We ran DFT-r2SCAN on the (10-10) surface of HfRu3Ga2 (P-3m1) (ending in half a plane of HfRu over RuGa) and found that its WF is 4.12 eV. We ran DFT-r2SCAN on the (100) surface of barium lanthanum palladium oxide (BaLa2PdO5) (P4/mbm) (La-terminated, with 2 O beneath, from the bulk band edges) and found that its IP is 3.69 eV. When C10H8CoN8O2(100) surface (P-1) (terminated by half a plane of O2H2, with half a plane of H, CNH2 (out of C2N2H2), half a plane of C, H, CN (out of C2N2H2), half a plane of H, H, half a plane of O2H2 and N beneath) is calculated with r2SCAN+rVV10, the site-projected magnetic moment of the outermost Co atoms is 2.49 μB. When a neutral arsenic monovacancy in barium zinc arsenide (Ba3Zn2As4) (C2/m) (Wyckoff 4i, x = 0.49, y = 0, z = 0.32, arsenic-rich growth) is calculated with r2SCAN+rVV10, the defect formation energy is 1.67 eV. We ran r2SCAN with HSE06 band edges on a chromium-on-tin substitution in indium tin oxide (In4Sn3O12) (P1) (Wyckoff site 1a, x = 0.4, y = 0.69, z = 0.86) and found that its ZPL for capture of a valence-band hole (initial charge state +1) is 1.40 eV, its d_FC (hole capture, initial charge state +1) is 0.73 eV, its average vibrational quantum for hole capture by a center of charge +1 is 57 meV, its S (Huang–Rhys, lower bound) for h⁺ capture at q = +1 is 12.7, its classical activation energy for non-radiative capture of a hole by the defect with charge +1 is 0.16 eV and its peak photon energy emitted if hole capture by the +1 charge state is radiative is 0.67 eV. We ran DFT-HSE06 on manganese iron oxide (Mn3FeO8) (R-3m) and found that its calculated bandgap in the monolayer limit is 2.91 eV. We ran r2SCAN with HSE06 band edges on Tb on Ca's site in CaCuAs (P63/mmc) and found that its non-4f unpaired-electron count for net charge +1 is 0.00 and its non-4f unpaired-electron count for net charge 0 is 1. We ran DFT-r2SCAN on intermetallic MoCo3Al2(001) surface (P4/mmm) (terminated by half a plane of Al, with Co beneath) and found that its WF is 4.32 eV. When the (101) surface of palladium indium selenide (Pd8In2Se) (P4/mmm) (Pd-terminated, with Pd beneath) is calculated with DFT-r2SCAN, the WF is 4.54 eV. When tantalum ditelluride(001) surface (C2/m) (terminated by 2 Te, with Ta beneath) is calculated with r2SCAN+rVV10, the work of cleavage is 22.1 meV Å⁻² and the directionally averaged tensile surface stress is 0.1 N/m. We ran r2SCAN with HSE06 band edges on S on N's site in CaCN2 (R-3m) (in the growth that favours it most) and found that its defect formation enthalpy with the Fermi energy at midgap is 4.21 eV. When a neutral oxygen monovacancy in strontium molybdenum oxide (Sr2MoO4) (Pbca) (8c site (-0.0, 0.66, 0.46), under O-rich conditions) is calculated with r2SCAN+U, the defect formation energy is 5.33 eV. We ran r2SCAN with HSE06 band edges on a copper interstitial in thallium(I) formate (Pnna) (remark: further charges may be stable) and found that its ZPL for capture of a valence-band hole (initial charge state -1) is 3.01 eV, its d_FC (hole capture, initial charge state -1) is 1.32 eV, its peak photon energy emitted if hole capture by the -1 charge state is radiative is 1.69 eV and its 300 K emission peak width (FWHM) for capture of a VBM hole by the -1 charge state is 0.65 eV. We ran r2SCAN+U on the (110) surface of BaSrMnWO6 (F-43m) (ending in 2 O over BaSrMnWO2) and found that its calculated E_g(surface) is 1.83 eV. When S on O's site next to a vacancy of Zn in wurtzite ZnO (P63mc) is calculated with DFT-HSE06 (remark: S_O–v_Zn(+4) can rearrange into a lower defect; S_O–v_Zn(+4) may not be converged; S_O–v_Zn can rearrange into a lower defect), the μ_spin(q = +4) is 0 μB. When Al on Cu's site in CuHg2AlS4 (I-4) is calculated with r2SCAN with HSE06 band edges (remark: further charges may be stable), the E(+1/+2) - E_VBM is 1.30 eV, the E_CBM - E(+1/+2) is 0.03 eV, the E(0/+1) - E_VBM is 1.33 eV and the E_CBM - E(0/+1) is 0.01 eV.